Formula & Symmetry & Case & Method & Result & expt. \\
\hline
Ca16O48YZr15 & P-1 & - & r2SCAN0 & density 4.64 g/cm³; energy above competing phases 30 meV/atom & - \\
HfTa2Te6 & P-31m & - & r2SCAN+D4 & density 8.41 g/cm³; energy above competing phases 50 meV/atom; states at Fermi level 0.57 per eV per atom & - \\
perovskite GaLuO3 & - & - & r²SCAN & density 9.12 g/cm³; energy above competing phases 35 meV/atom; cohesive energy 6.11 eV/atom & GaLuO3 (phase not stated): density = 8.8 g/cm³ \\
spinel MnO4V2 & - & - & r²SCAN & density 4.83 g/cm³; energy above competing phases -36 meV/atom; cohesive energy 5.90 eV/atom & density = 4.76 g/cm³ (cubic spinel, pycnometry) \\
GeLa & Cmcm & - & r2SCAN+rVV10 & density 6.61 g/cm³; energy above competing phases -20 meV/atom; cohesive energy 5.11 eV/atom; states at Fermi level 0.62 per eV per atom & - \\
B2OsW2 & Pnnm & - & r²SCAN & density 17.26 g/cm³; energy above competing phases 35 meV/atom; cohesive energy 7.54 eV/atom; states at Fermi level 0.48 per eV per atom & - \\
HfNb2C3 & C2/m & - & r²SCAN & density 9.54 g/cm³; energy above competing phases 0 meV/atom; cohesive energy 7.81 eV/atom; states at Fermi level 0.29 per eV per atom & - \\
As2CuTb & P4/nmm & - & r²SCAN & density 8.25 g/cm³; energy above competing phases -38 meV/atom; states at Fermi level 0.21 per eV per atom & - \\
Ca35N12RuTe18 & P1 & - & r2SCAN+rVV10 & density 4.08 g/cm³; energy above competing phases 49 meV/atom; cohesive energy 4.34 eV/atom & - \\
O11Sr4Ti4 & Amm2 & - & r²SCAN & density 4.97 g/cm³; energy above competing phases 35 meV/atom; cohesive energy 6.33 eV/atom; states at Fermi level 0.22 per eV per atom & - \\
Bi4LiPt2 & R-3m & - & optB86b-vdW & density 11.80 g/cm³; energy above competing phases 10 meV/atom; states at Fermi level 0.30 per eV per atom & - \\
C3Ta2V2 & R-3m & - & r²SCAN & density 10.65 g/cm³; energy above competing phases 61 meV/atom; cohesive energy 7.49 eV/atom; states at Fermi level 0.37 per eV per atom & - \\
ordered Mg0.2Zn0.8Se & I-4 & - & r²SCAN & density 4.83 g/cm³; energy above competing phases 9 meV/atom; cohesive energy 2.99 eV/atom & - \\
KMgP & P4/nmm & - & r2SCAN+rVV10 & density 2.12 g/cm³; energy above competing phases -172 meV/atom; cohesive energy 2.91 eV/atom & - \\
FeSiTb & P4/nmm & - & r²SCAN & density 7.38 g/cm³; energy above competing phases 53 meV/atom; states at Fermi level 0.79 per eV per atom & - \\
AgMg6Tl & P-6m2 & - & r²SCAN & density 4.54 g/cm³; energy above competing phases 21 meV/atom; cohesive energy 1.98 eV/atom; states at Fermi level 0.30 per eV per atom & - \\
LiTb2Pd5 & I4/mmm & - & r²SCAN & density 10.38 g/cm³; energy above competing phases -21 meV/atom; states at Fermi level 0.17 per eV per atom & - \\
LaPt2Si2 & I4/mmm & - & r²SCAN & density 10.59 g/cm³; cohesive energy 6.01 eV/atom; states at Fermi level 0.547 per eV per atom & - \\
Sn3Te4 & R-3m & - & r2SCAN+rVV10 & density 6.41 g/cm³; energy above competing phases 0 meV/atom; cohesive energy 3.13 eV/atom; states at Fermi level 0.56 per eV per atom & - \\
STa6 & P-1 & - & r2SCAN+rVV10 & density 15.30 g/cm³; energy above competing phases -12 meV/atom; cohesive energy 7.92 eV/atom; states at Fermi level 0.50 per eV per atom & STa6 (C2/c): density = 15.18 g/cm³ (X-ray density) \\
Ag2S4SiSr & I-42m & - & r2SCAN+rVV10 & density 4.43 g/cm³; energy above competing phases -12 meV/atom; cohesive energy 4.20 eV/atom & density = 4.379 g/cm³ (tetragonal, X-ray density) \\
Na6TlSr18Ru5O36 & P-3 & - & r²SCAN & density 5.32 g/cm³; energy above competing phases 20 meV/atom; cohesive energy 4.99 eV/atom & - \\
Fe3Zn2 & I4/mmm & - & r²SCAN & density 7.87 g/cm³; energy above competing phases 59 meV/atom; cohesive energy 3.35 eV/atom; states at Fermi level 0.71 per eV per atom & - \\
NTaZr & P3m1 & - & r²SCAN & density 10.81 g/cm³; energy above competing phases 139 meV/atom; cohesive energy 7.31 eV/atom; states at Fermi level 0.22 per eV per atom & - \\
Mo2O11Ta2 & R-3m & - & r2SCAN+D4 & density 5.23 g/cm³; energy above competing phases 1 meV/atom & - \\
AsCuGeTe & R3m & - & r²SCAN & density 5.73 g/cm³; energy above competing phases 48 meV/atom; cohesive energy 3.28 eV/atom; states at Fermi level 0.25 per eV per atom & - \\
AsBr4Cs & P21/c & - & r2SCAN+rVV10 & density 4.11 g/cm³; energy above competing phases 74 meV/atom; cohesive energy 2.63 eV/atom & - \\
zinc-blende CSn & - & - & r²SCAN & density 6.74 g/cm³; cohesive energy 4.66 eV/atom & - \\
Pb4S5Sn & R-3m & - & r2SCAN+rVV10 & density 7.13 g/cm³; cohesive energy 3.75 eV/atom & - \\
BIr8 & Fm-3m & no spin & r²SCAN & density 21.01 g/cm³; cohesive energy 6.89 eV/atom; states at Fermi level 0.952 per eV per atom & - \\
Ag2SSe2Si & Cmc21 & - & r2SCAN+rVV10 & density 5.25 g/cm³; energy above competing phases 54 meV/atom; cohesive energy 3.61 eV/atom & - \\
Hf3ZrN4 & Pm-3m & - & r²SCAN & density 12.13 g/cm³; energy above competing phases 53 meV/atom; cohesive energy 7.43 eV/atom; states at Fermi level 0.30 per eV per atom & - \\